DFT results

## TiMo₃ (Fm3̄m)
r2SCAN+SOC results
DOS within ~0.2 eV of EF: 0.777 states/eV per atom
mean magnitude of the group velocity on the Fermi surface: 5.679 10⁵ m/s

## Ag2MnZrSe4 (Fmm2)
PET-OMat-S+D3(BJ) (machine-learned potential) results
ΔHf: -0.51 eV per atom

## chalcopyrite ZnSnN2 (I-42d)
optB88-vdW results
remark: without LO-TO splitting
ω_max(Γ): 587 cm-1

## Tl₂MnSnS₄ (I4̄2m)
PBEsol+U results
net magnetic moment μ: 0.00 μB/atom

## CdHg₃Zn₄S₈ (P3m1)
LDA results
volume: 21.5 A^3/atom

## vanadium aluminium carbide MAX phase, under biaxial strain of -1% in the (112̄0) plane
TM results
volume: 11.6 A^3/atom

## BePb₃Sn₂Te₆ (C2/m)
HSE06 results
remark: doubtful
CBM effective mass: 0.17 m₀

## NbWAl (I4mm), on the lattice of VWAl
HSE06 results
calculated band gap: 0.00 eV

## Heusler TaNi₂Al, under biaxial strain of +1% in the (001) plane
PBEsol results
DOS within ~0.2 eV of EF: 0.585 states/eV per atom
mean magnitude of the group velocity on the Fermi surface: 3.553 10⁵ m/s
strain energy Es: 1.194 meV/atom
⟨σ∥⟩ (tension positive): 1.575 GPa

## ZrTiCu4In2 (P4/mmm)
r²SCAN results
e-ph resistivity at room temperature (I ∥ ab): 19.81 μΩ·cm
c-axis ρe-ph at room temperature: 18.48 μΩ·cm
EPC constant λ: 0.308
electronic mean free path ℓ at room temperature: 7.122 nm

## Fe2AlGe (P4/mmm)
PBEsol results
crystal density: 7.739 g cm⁻³
average distance from each atom to its closest neighbor: 2.451 Å
mean nearest-neighbour (NN) distance of aluminum for a coordination number of 8: 2.451 Å
mean nearest-neighbour (NN) distance of germanium for a coordination number of 8: 2.451 Å

## CdGaAsS (R3m)
PBEsol results
volume: 23.6 A^3/atom

## Ca₂Zn₂GeSn (P6̄m2), with the lattice vectors of Sr₂Zn₂GeSn
PBEsol results
DOS within ~0.2 eV of EF: 0.328 states/eV per atom

## Rh3Ag2Sb (P-3m1)
RPA@r2SCAN results
ΔHf: -0.06 eV per atom

## CSi₄ (Imma)
LDA results
DOS within ~0.2 eV of EF: 0.122 states/eV per atom

## tristrontium dinitride (P3̄m1)
r²SCAN results
DOS within ~0.2 eV of EF: 0.857 states/eV per atom